bare Mo(110), surface Mo atom (bonded to 10 Mo, and to F and C of the adsorbate; level with the adsorbate-free surface's top heavy atom; one of 2 alike) beside intact adsorbed CF2, coverage 0.89 per nm² / r2SCAN ΔSCF on r2SCAN+rVV10 geometries (remark: its lab check passed, but had no case like this; at best metastable, as a reacted form is lower) / Mo 3d5/2 BE (vs. EF, one-point calibration to experiment): 227.84 eV / Mo 3d5/2 BE shift from the substrate signal: -0.05 eV / initial-state term of ΔEB(Mo 3d5/2) relative to the substrate line: 0.10 eV / final-state term of ΔEB(Mo 3d5/2) relative to the substrate peak: -0.15 eV